First-principles data

compound  symmetry  functional  E_form [eV per atom]
orthorhombic Rh2IrPt4Cu2  Immm, no. 71  r2SCAN+rVV10  -0.06
orthorhombic ThPtAu  Cmcm, no. 63  r²SCAN  -0.93